Simulation summary

r²SCAN predicts that monoclinic Bi1 S5 Sc3 Se1 (space group P2_1/m) has a CBM effective mass of 1.34 m_0. GGA-PBEsol predicts that CoCu3 (space group Cmcm) (spins up-up-down-down) has an average distance from each atom to its closest neighbor of 2.438 Å. rSCAN gives orthorhombic Al1 B4 Mn2 Mo1 (space group Pmmm) a total magnetic moment per atom of 0.46 Bohr magnetons per atom. r²SCAN gives orthorhombic Al1 Cu2 Pt3 (space group Cmmm) a θD from elastic constants of 303.2 K. PET-OMat-S (machine-learned potential) predicts that UBiTe (space group P4/nmm) (+1% biaxial strain in the (001) plane) has an E_strain of 2.294 meV per atom and an average in-plane stress (tensile positive) of 1.175 GPa. r²SCAN predicts that Ti5VSn2O2 (space group Amm2) has an a-axis length of 8.158 Å, a unit-cell edge length b of 3.128 Å, a lattice parameter c of 11.54 Å, a volumetric mass density of 6.311 g/cc, an average distance from each atom to its closest neighbor of 2.224 Å and a shortest O–neighbor distance in the first coordination shell of 2.061 Å. HSE predicts that tetragonal Ba2 S2 Te2 Zr1 (space group I4/mmm) (uniaxially strained by +1.5% along [001]) has an a-axis length of 5.018 Å, a lattice parameter c of 17.74 Å, a volumetric mass density of 5.095 g/cc, an average distance from each atom to its closest neighbor of 2.893 Å, a shortest Te–neighbor distance in the first coordination shell of 2.944 Å and a longest Te–neighbour distance in the first coordination sphere of 2.944 Å. PET-OMat-S (machine-learned potential) predicts that orthorhombic Ir1 Ni5 Ta1 Ti1 (space group Pmm2) has a volume of 12.6 Å^3/atom. GGA-PBEsol predicts that orthorhombic ordered Mg0.75Hg0.25Se (space group Pmm2) has a θD from elastic constants of 200.9 K. r²SCAN gives Sc3CoIn (space group P63/mmc) (-2.4% uniaxial strain along [1-100], other dimensions held) an average distance from each atom to its closest neighbor of 2.587 Å, a shortest Co–neighbor distance in the first coordination shell of 2.431 Å and a longest Co–neighbour distance in the first coordination sphere of 2.547 Å. TASK predicts that In4GaN4Sb (space group R3m) has a near-Fermi-level density of states (DOS, window half-width ≈ 0.2 eV) of 0.113 states/eV per atom. r2SCAN-L predicts that tetragonal Ag1 N1 O1 Zr1 (space group P4/mmm) has a calculated band-gap energy of 0.00 eV. r²SCAN predicts that orthorhombic Co6 Ir3 Mo1 Nb2 (space group Pmmm) (-1.2% isotropic strain within the (001) plane) has a calculated band-gap energy of 0.00 eV. HSE06+D3(BJ) predicts that triclinic C34H42N6NiS4 (space group P-1) (at 3 gigapascals) (remark: doubtful: the cell isn't fully relaxed) has a calculated band-gap energy of 1.22 eV. HSE predicts that Zr4MnCu (space group P4/mmm) (remark: doubtful: it includes the strain energy of another functional's geometry) has an enthalpy of formation of 0.20 eV per atom. PET-OMat-S (machine-learned potential) gives monoclinic Cl4 Cs1 K2 Tl1 (space group P2/m) (+1% isotropic strain within the (010) plane) a volume of 36.3 Å^3/atom. GGA-PBEsol gives rhombohedral Al8 Co1 Mo2 Pt1 (space group R3) (-4.5% (10-10) biaxial strain, out-of-plane dimension fixed) a near-Fermi-level density of states (DOS, window half-width ≈ 0.4 eV) of 0.350 states/eV per atom, an E_strain of 75.90 meV per atom and an average in-plane stress (tensile positive) of -20.40 GPa. MACE-MPA-0 (machine-learned potential) gives monoclinic Ca2 Cu1 Ge2 (space group C2/m) an enthalpy of formation of -0.55 eV per atom. rVV10 predicts that monoclinic C20H8Cl4N2 (space group P2_1/c) (at 3 gigapascals) has a lowest q = 0 optical phonon frequency ν_opt (minus sign if imaginary) of 34.57 1/cm. HSE predicts that cubic B1 Hf4 N3 (space group Pm-3m) (remark: doubtful: it includes the strain energy of another functional's geometry) has an enthalpy of formation of -1.67 eV per atom. CHGNet 0.3.0 (machine-learned potential) gives Ti3NbRu3Co (space group P4mm) a Voigt–Reuss–Hill shear modulus of 11.08 GPa, a VRH Young's modulus of 32.59 GPa, a c11 of 210.7 GPa, a c12 of 169.9 GPa, a c13 of 170.8 GPa and a c33 of 205.2 GPa. MS-B86bl gives Pt8Cu3AgGa4 (space group Immm) (at 2.5 GPa) a near-Fermi-level density of states (DOS, window half-width ≈ 0.4 eV) of 0.263 states/eV per atom. r2SCAN+rVV10 predicts that triclinic Mg1 Mn2 Nb1 O6 (space group P1) has a volume of 10.8 Å^3/atom. AM05 gives tetragonal Mo1 O5 Sr2 (space group I4mm) (same cell size and shape as Ba2MoO5) a calculated band-gap energy of 3.36 eV.